Calculated properties

* the gas-phase ligand exchange ReF6 + TiCl4 → ReClF5 + TiCl3F: r2SCAN-D4//ωB97X-D3(BJ) (remark: not checked against measurements; strong spin-orbit coupling is left out) ΔH_rxn at 298 K -17.9 kJ mol⁻¹
* dinickel silicide (Ni2Si) (space group Pnma), freestanding 0.92-nm-thick (010)-oriented thin film, 5-layer slab at 300 K, current in the [001] direction: RPBE on rescaled r2SCAN geometries (remark: not checked against measurements) G_ball/W (ΔEF = -0.2 eV) 5.00 G₀/nm, G_ball/W (ΔEF = -0.1 eV) 4.98 G₀/nm, G_ball/W (ΔEF = +0.1 eV) 9.45 G₀/nm, G_ball/W (ΔEF = +0.2 eV) 9.40 G₀/nm
* wurtzite AlN (space group P63mc), Cd on Al's site, charge +1, spin 1, about C1 symmetry, nucleus: Al with 4 N at 1.87 to 1.91 Å, 1.91 Å from the atom with the most spin: PBEsol on HSE06 geometries (remark: the isotropic part lacks core polarization) a_iso(²⁷Al) -7.41 MHz, ²⁷Al anisotropic hyperfine constant b (A∥ = a + 2b) 0.29 MHz
* 4H-carborundum, complex formed by vanadium on the silicon site and beryllium on the silicon site, 4H polytype, charge 0, spin 1/2, on the hexagonal site of Si and the quasi-cubic site of Si, about C1 symmetry, nucleus: Si with 4 C at 1.86 to 1.90 Å, 1.86 Å from the atom with the most spin, the 3rd highest in isotropic coupling's size of 3 such: HSE (remark: the isotropic part lacks core polarization) Fermi-contact hyperfine coupling a for silicon-29 24.5 MHz, axial component b of the ²⁹Si hyperfine tensor (A∥ = a + 2b) 0.50 MHz
* zircon-type hafnium(IV) silicate, N_O, μ_tot(q = +4) = 1 μB, μ_tot(q = +3) = 2 μB: DD-r2SCAN (remark: it has rearranged away from the named sites; the same atoms are lower as another defect; one charge is never the lowest (negative U); the spin is unsure; such values missed their lab check) Franck–Condon shift dFC in charge state +3, from the geometry of charge state +4 0.56 eV
* gas-phase proton-transfer reaction SiH2INH2 + NH3 → SiH2(NH2)2 + HI: PBE0-D3(BJ)//ωB97X-D3(BJ) (remark: the same calculation in ωB97M-V missed its lab check on activation energies; a lower saddle may exist) enthalpy of the singlet transition state for step 2 of 2 relative to the separated reactants at 298 K -0.5 kJ mol⁻¹
* amorphous InGaZnO_x (In/Ga/Zn molar ratio 1/2/1), O atom (bonded to 2 Ga and 1 Zn at 1.83 to 1.94 Å), defect-free, melt-quenched sample 8: r²SCAN (remark: such values missed their lab check; a learned potential made the glass) ¹⁷O quadrupole coupling constant (C_Q) 5.27 MHz, electric field gradient asymmetry parameter 0.16
* gas-phase protolysis Nb((CH3)3CN)(N(CH3)2)3 + CH3OH → Nb((CH3)3CN)(N(CH3)2)2(CH3O) + HN(CH3)2: PBE0-D3(BJ)//ωB97X-D3(BJ) (remark: the same calculation in ωB97M-V missed its lab check on activation energies) activation enthalpy ΔH‡ at 298 K for the singlet pathway from isolated reactants -27.3 kJ mol⁻¹
* aqueous [CrF3(H2O)2]⁻ ion, square pyramidal, quintet: B3LYP-D4/C-PCM with no outer waters length of the O–H bond to the most positive H atom 0.971 angstrom, zero point energy EZP 135.4 kJ mol⁻¹, CN(Cr) 5
* tetragonal germanium(IV) oxide, Mo_Ge, charge +1, spin 1/2, about D2h symmetry, nucleus: Ge with 6 O at 1.87 to 1.94 Å, 3.47 Å from the atom with the most spin, mean of 4 alike: PBEsol on HSE06 geometries (remark: the isotropic part lacks core polarization) isotropic hyperfine coupling A_iso of the ⁷³Ge nucleus -12.2 MHz, uniaxial part (A∥ − A_iso)/2 of the Ge-73 hyperfine tensor -0.41 MHz
* hydroxylated (001) surface of anatase TiO2 with 4.7 terminal OH groups per nm², surface O atom (bonded to Ti, and to Ti of the adsorbate; level with the adsorbate-free surface's top heavy atom; one of 2 alike) beside the adsorbed product of the step O-H* + O-TiI3* → (O)2TiI2* + HI (earlier: TiI4 binds at O-H and loses I as HI), coverage = 0.78/nm2: r2SCAN ΔSCF on r2SCAN+rVV10 geometries (remark: its lab check passed, but had no case like this; the real surface's full reconstruction is left out; the product may have lower forms) BE(O 1s) relative to E_vac of the surface prior to adsorption (single-line experimental calibration) 535.96 eV, ΔBE(O 1s) vs. the substrate peak 0.30 eV, initial-state O 1s chemical shift referenced to the substrate signal 0.10 eV, final-state contribution to the O 1s core-level shift relative to the substrate peak 0.20 eV
* Al(N(CH3)2)2 adsorbed on a (100)-oriented, aluminum-terminated NiAl substrate: rev-vdW-DF2 nearest surface Ni distance from adsorbate Al 2.60 angstrom, d_min(Al_ads-Al_surf) 2.62 angstrom, nearest surface Al distance from adsorbate N 2.09 angstrom, length of the Al–N bond in the adsorbed state 1.94 angstrom, length of the C–N bond in the adsorbed state 1.48 angstrom